Computed values

When an Au-on-Cr substitution (Au_{Cr}) in CrBaP₂O₇ [P-1, No. 2] (1 out of 4) is calculated with SOGGA11, the net spin moment of the cell is 11 μB and the largest spin moment on one atom is 3.745 μB.
When the neutral Li vacancy (V_{Li}) (site 2 of 3) in lithium niobium oxide Li₇NbO₆ [R3, No. 146] (calculated in a cell of 28 atoms) is calculated with DFT (PBEsol), the net spin moment of the cell is 1 μB and the largest spin moment on one atom is 0.275 μB.
We ran r2SCAN meta-GGA on a Fe-on-Mg substitution (Fe_{Mg}) (4-fold site) in majindeite (Mo₃Mg₂O₈) (1 out of 4) and found that its net spin moment of the cell is 4.034 μB.
When a Bi-on-Hg substitution (Bi_{Hg}) in HgCuAgSiSe₄ [I-4, No. 82] (1 out of 4) is calculated with DFT-LDA (remark: doubtful), the net spin moment of the cell is 0.364 μB and the largest spin moment on one atom is 0.240 μB.
We ran SOGGA11 on the neutral Ge vacancy (V_{Ge}) (site 8 of 11) in Ge₁₁Si₅ [Cm, No. 8] (calculated in a cell of 48 atoms) (remark: doubtful) and found that its net spin moment of the cell is 0.010 μB and its largest spin moment on one atom is 0.001 μB.
When Ir substituting for Cu in Cu3N [Pm-3m] (1 in 24) is calculated with DFT (PBEsol) (remark: doubtful), the net spin moment of the cell is 0.218 μB and the largest spin moment on one atom is 0.082 μB.
We ran AM05 on a neutral Sb-on-In antisite (site 7 of 8) in In4P2AsSb [Pm] (32-atom cell) and found that its net spin moment of the cell is 0.074 μB and its largest spin moment on one atom is 0.013 μB.
When a neutral Br vacancy in BaBr2F8 [I-4] (44-atom cell) is calculated with DFT (PBEsol), the net spin moment of the cell is 3 μB and the largest spin moment on one atom is 0.561 μB.